Calculated properties

Calculations on a lattice O atom given an initial recoil energy in disilicon dinitride oxide (Si2N2O) (Si2N2O-type structure (a > b > c), 2 Si neighbours, 200 atoms, 0 K, knock-on launched ≈3° from [001], 79° off the nearest bonded-neighbour direction, 0.2 Å impact parameter with the O atom 4.8 Å ahead, single 17.2 eV recoil) with r2SCAN molecular dynamics yield a number of N lattice sites left unoccupied of 0.00, a number of O lattice sites left unoccupied of 1, a number of Si lattice sites left unoccupied of 0.00, a residual misplaced atom count (interstitial, shifted or anti-site) of 1, a number of same-species replacements of 1 and a final distance of the primary recoil atom from its original lattice site of 4.6 Å.